Within LAK on r2SCAN geometries, an O atom (neighbours Ga at 1.88 Å (which has 3 O), Zn at 2.07 Å (4 O), In at 2.34 Å (6 O), In at 2.39 Å (5 O); 2.88 Å from the defect) at an O vacancy holding one H (charge +1; as H on metal; the missing O was bonded to 1 In and 2 Ga; nearest metals Ga at 1.8 Å, Ga at 2.0 Å, In at 2.5 Å, In at 3.2 Å and Zn at 3.2 Å) in a-InGaZnO₄ (cooling rate 270 K/ps) (remark: such values missed their lab check; a learned potential made the glass; includes a lasting rearrangement of the glass) is found to have a C_Q(¹⁷O) of -3.36 MHz and an EFG asymmetry parameter η of 0.32.

Within PBEsol on HSE06 geometries, the Ni_{Hf} defect in monoclinic HfO₂ (spin-1/2 center with charge +1 and roughly C1 symmetry) (remark: a lower, rearranged state exists; the ground state is unsure) is found to have an integrated spin density summed over all Hf sites of -0.03 electrons, an integrated spin density summed over all Ni sites of 0.01 electrons and an integrated spin density summed over all O sites of 1.02 electrons.

MoO2Cl2 adsorbed on a full inhibitor layer of 1,3-dimethylimidazol-2-ylidene (bound by IMe + H* → C5H9N2*; 0.7 per nm²) on amorphous SiO2 with 4.1 OH per nm² (1.45 nm² cell, gas at 10 Pa) was studied in transition-state theory on ωB97M-V//r2SCAN+rVV10 (remark: not checked against measurements; one patch of a glass that a learned potential made; the slab has a lower form; with estimated vibrations), where its log10 of the fractional coverage of physisorbed or chemisorbed intact molecules in equilibrium with the gas at 400 °C, not counting reactions equals -2.1.

Within r²SCAN, Cr on Ru's site at the coherent twin boundary on (10-12) in Ru (space group P6₃/mmc) is found to have a magnetic moment of Cr (on the tighter site in the fault plane) of 0.96 μB and a local magnetic moment on Cr in the bulk-like region away from the fault of 1.90 μ_B.